A (001) film of Co (about 10 Å thick) was studied in DFT-PBEsol, where its net spin moment equals 1.71 μB per atom.
A two-dimensional crystal of Cr3AlO4Cl4 (Amm2, No. 38) (2-layer slab) was studied in rev-vdW-DF2, where its net spin moment equals 0.75 μB per atom.
Within DFT-PBEsol, CoNiCu (P3m1, No. 156) is found to have a net spin moment of 0.74 μB per atom.
Within DFT-PBEsol, Fe2ScIn3S8 (R-3m, No. 166) is found to have a net spin moment of 0.57 μB per atom.
Within DFT-r2SCAN, Mn2AlSb (P2_1, No. 4) is found to have a net spin moment of 1.33 μB per atom.
Within DFT-r2SCAN, InVO3 (Pnma, No. 62) is found to have a net spin moment of 0.40 μB per atom.
Within DFT (LDA), a (100)-oriented CaMnFeAs2 surface (I-4m2, No. 119) (3.8 Å thick layer) is found to have a net spin moment of 0.96 μB per atom.
A sheet of MnPSe3 (C2/m) (2 layers) was studied in rev-vdW-DF2, where its net spin moment equals 0.91 μB per atom.
Within DFT-PBEsol, a (10-10)-oriented CoAl surface (R-3m, No. 166) (3.9 Å thick layer) is found to have a net spin moment of 0.43 μB per atom.
HfNb2VO8 (Pmmm, No. 47) was studied in DFT-PBEsol, where its net spin moment equals 0.20 μB per atom.
Within r²SCAN+D3(BJ), a two-dimensional crystal of alpha-TiCl3 (2-layer slab) is found to have a net spin moment of 0.25 μB per atom.
A (0001) slab of Fe3Sn (ca. 8 Å thick, outermost tin exchanged for germanium) was studied in DFT-r2SCAN, where its net spin moment equals 1.97 μB per atom.